{"compound": "H atom transfer from adsorbed CH3CHCH to the Al-terminated θ-CuAl2(001) surface, leaving CH2CHCH*", "method": "optB88-vdW//rev-vdW-DF2", "remark": "the same calculation in rev-vdW-DF2 missed its lab check", "activation energy from the adsorbed reactant [eV]": 1.23}
{"compound": "an isolated pair of neutral Be and Ni atoms", "system": "lowest electronic state found, relative to the separate atoms", "method": "scalar-relativistic ωB97M-V", "remark": "not checked against measurements", "interaction energy at a separation of 0.35 Å [eV]": 635.8, "interaction energy at a separation of 0.4 Å [eV]": 451.6, "interaction energy at a separation of 0.45 Å [eV]": 330.7, "interaction energy at a separation of 0.5 Å [eV]": 245.9, "interaction energy at a separation of 0.6 Å [eV]": 137.2, "interaction energy at a separation of 0.7 Å [eV]": 76.90}
{"compound": "CH4 adsorbed on Mo(321) with an C precoverage of 5.4 nm⁻²", "system": "supercell area of 1.11 nm²", "method": "optB88-vdW//rev-vdW-DF2", "remark": "the same calculation in rev-vdW-DF2 missed its lab check on clean surfaces; the surface itself rearranges; the layer rearranges into a lower form than its reference; the layer has a lower arrangement that the search missed", "binding energy to the surface (negative if bound) [eV]": -0.45}
{"compound": "SiH4 on Si-H-terminated α-cristobalite SiO2(101) (4.9 Si-H per nm²)", "system": "molecular adsorption, coverage 0.61 nm⁻²", "method": "r2SCAN+rVV10", "min. nonbonded d(Si···O), Si in adsorbate, O in surface [Å]": 3.36, "largest Δr(Si–H) upon adsorption [Å]": 0.002}